First-principles data

With ωB97X-D3(BJ), we obtain for the gas-phase reaction Si(CH3)3(N(CH3)2) + cyclo[NHSiH2NHSiH2] → Si(CH3)3(NHSiH2NHSiH2N(CH3)2) (second reactant: a molecular model of a silazane ring of two Si; surface modeled: silicon nitride) (remark: a structure keeps a stray imaginary mode) a ΔS‡ (298 K, 1 bar, singlet path, vs. separated reactants) of -226.6 J/(mol K) and a zero-point energy correction to the activation enthalpy from separated reactants (singlet pathway) of 15.0 kJ mol⁻¹.
Calculations on the Σ3 (111)[1-10] symmetric tilt grain boundary in fcc Rh with r²SCAN yield a largest interstitial void radius, measured to the nearest nucleus of 1.90 Å.
With PBEsol, we obtain for perovskite SrHfO3:Mg,Nb (1 Mg_Hf + 2 Nb_Hf per 8 f.u.) (energetically most favorable arrangement found, stress-free cell (P-1)) (remark: not checked against measurements) a softest optical mode frequency at Γ (40 atoms per cell, LO-TO splitting not included) of 67 1/cm and an ω_max(Γ) (optical modes, 40-atom cell, no LO-TO splitting) of 818 1/cm.
With HSE06//r2SCAN+rVV10, we obtain for fluorinated wurtzite ZnO(0001), with 5.6 bridging F per nm², after adsorbing 7.4 HF per nm² (1.08 nm² cell) (remark: a rebuilt layer, which a real surface needn't reach; the polar slab has an unscreened field) a vacuum potential energy step change from the unmodified surface, relative to the deep-slab potential of -0.14 eV.
Calculations on the aqueous conversion of [CeO(H2O)6]²⁺ (pentagonal bipyramidal, singlet) to [CeO(H2O)7]²⁺ (dodecahedral, singlet) (balanced with H2O(l)) with PBE0-D3(BJ)/SMD//B3LYP-D4 with no outer waters (remark: not checked against measurements) yield a standard-state Gibbs free energy change (25 °C) of 5.3 kJ mol⁻¹.
Calculations on gaseous Te(NCO) (name: (isocyanato)tellurium) with ωB97M-V//ωB97X-D3(BJ) (remark: not checked against measurements) yield an electron affinity (adiabatic) of 2.44 eV.
With HSE06, we obtain for a C_Hf center in ferroelectric orthorhombic HfO2 (remark: a further charge may be stable) a lowest stable defect charge state of -4 e.
With ωB97M-V//PBE0-D3(BJ), we obtain for the gas-phase reaction InCl2(NHtBu) → InCl2 + NHtBu (remark: not checked against measurements) a DH_298 (bond dissociation enthalpy) of 267.7 kJ mol⁻¹, a reaction Gibbs free energy at 298 K and 1 bar of 213 kJ mol⁻¹, a reaction Gibbs free energy at 500 K and 1 bar of 173 kJ mol⁻¹ and a reaction Gibbs free energy at 700 K and 1 bar of 134 kJ mol⁻¹.